Simulation summary

Calculations on a NbTiHfN3(0 1 0) slab (Imm2) (film thickness 8.7 Å) with DFT-PBEsol yield a density of states within about 0.2 eV of the Fermi energy of 0.434 states/eV per atom.

Calculations on a NbTiGe2(0 1 0) slab (Cmmm) (film thickness 9.4 Å) with WC yield a density of states within about 0.2 eV of the Fermi energy of 0.673 states/eV per atom.